{"compound": "MoCo3Si4", "space_group": "R3", "system": "biaxial ε∥ = -3%, (10-10) plane", "method": "GAM", "near-Fermi-level density of states (DOS, window half-width ≈ 0.2 eV) [states/eV per atom]": 0.796}
{"compound": "PbCd4S3Se2", "space_group": "I4mm", "method": "LAK", "near-Fermi-level density of states (DOS, window half-width ≈ 0.2 eV) [states/eV per atom]": 0.056}
{"compound": "YTiF6", "space_group": "Fm-3m", "method": "revTPSS", "near-Fermi-level density of states (DOS, window half-width ≈ 0.2 eV) [states/eV per atom]": 0.909, "spin polarization ratio near the Fermi energy [%]": 100, "maximum site-projected spin moment [μB]": 0.889}
{"compound": "Ru2CoPt4Ag", "space_group": "P4/mmm", "method": "optB88-vdW", "near-Fermi-level density of states (DOS, window half-width ≈ 0.2 eV) [states/eV per atom]": 1.201, "spin polarization ratio near the Fermi energy [%]": -12.00, "maximum site-projected spin moment [μB]": 1.885}
{"compound": "CsCl-type TaRu", "system": "external pressure of 4.5 GPa", "method": "LAK", "near-Fermi-level density of states (DOS, window half-width ≈ 0.2 eV) [states/eV per atom]": 1.494, "mean Fermi velocity ⟨vF⟩ [10⁵ m/s]": 3.447}
{"compound": "Pb4HgTe5", "space_group": "I4/mmm", "method": "OFR2", "near-Fermi-level density of states (DOS, window half-width ≈ 0.2 eV) [states/eV per atom]": 0.185}
{"compound": "ZrTaS2Te2", "space_group": "P3m1", "system": "under uniaxial strain of -1.2% in the [1-100] direction", "method": "r²SCAN+D3(BJ)", "near-Fermi-level density of states (DOS, window half-width ≈ 0.2 eV) [states/eV per atom]": 0.550, "E_strain [meV per atom]": 0.903, "σ_uniaxial (tensile > 0) [GPa]": -0.974}
{"compound": "Ca2AuZn2", "space_group": "Immm", "method": "HSE06", "near-Fermi-level density of states (DOS, window half-width ≈ 0.2 eV) [states/eV per atom]": 0.469}
{"compound": "MoTaS2Se2", "space_group": "P-6m2", "system": "-1.6% biaxial strain in the (0001) plane", "method": "r²SCAN+rVV10", "near-Fermi-level density of states (DOS, window half-width ≈ 0.2 eV) [states/eV per atom]": 0.459}
{"compound": "CaCu", "space_group": "Pm-3m", "system": "lattice fixed to that of CaZn", "method": "LAK", "near-Fermi-level density of states (DOS, window half-width ≈ 0.2 eV) [states/eV per atom]": 0.789, "mean Fermi velocity ⟨vF⟩ [10⁵ m/s]": 6.100}
{"compound": "MoPt2", "space_group": "Immm", "method": "HSE06", "near-Fermi-level density of states (DOS, window half-width ≈ 0.2 eV) [states/eV per atom]": 0.485, "mean Fermi velocity ⟨vF⟩ [10⁵ m/s]": 6.499}
{"compound": "Mo2Co5Rh", "space_group": "Amm2", "system": "biaxial ε∥ = +1%, (010) plane", "method": "PBEsol", "near-Fermi-level density of states (DOS, window half-width ≈ 0.2 eV) [states/eV per atom]": 0.782, "spin polarization ratio near the Fermi energy [%]": -0.55, "maximum site-projected spin moment [μB]": 0.524, "E_strain [meV per atom]": 3.729, "⟨σ∥⟩ (tension positive) [GPa]": 5.251}
{"compound": "LaV2", "space_group": "P6/mmm", "method": "HISS", "remark": "not the ground state; doubtful", "near-Fermi-level density of states (DOS, window half-width ≈ 0.2 eV) [states/eV per atom]": 1.088, "mean Fermi velocity ⟨vF⟩ [10⁵ m/s]": 3.850}
{"compound": "epsilon-Ag3Sn", "space_group": "Pmmn", "system": "+4.5% shear strain between [010] and [001]", "method": "PBEsol", "near-Fermi-level density of states (DOS, window half-width ≈ 0.2 eV) [states/eV per atom]": 0.276, "E_strain [meV per atom]": 3.259, "tangential stress [GPa]": 1.269}
{"compound": "UAsSe", "space_group": "P4/nmm", "method": "AM05", "near-Fermi-level density of states (DOS, window half-width ≈ 0.2 eV) [states/eV per atom]": 1.988, "spin polarization ratio near the Fermi energy [%]": 81.32, "maximum site-projected spin moment [μB]": 2.089, "observed": "ordered moment = 1.36 μB (for U, neutron diffraction)"}
{"compound": "L12 Ni3Sn", "system": "biaxial ε∥ = -0.5%, (001) plane", "method": "r2SCAN", "remark": "doubtful: the average over energy may be far from the value at the Fermi level itself, and can even change the other way", "near-Fermi-level density of states (DOS, window half-width ≈ 0.2 eV) [states/eV per atom]": 0.671}